{"compound": "Ga2 Y9 Zn1", "space_group": "#65", "method": "AM05", "remark": "doubtful: it includes the strain energy of another functional's geometry", "enthalpy of mixing ΔH_mix from the P4/mmm end members Y3Zn and Y3Ga [meV/atom]": -2.318}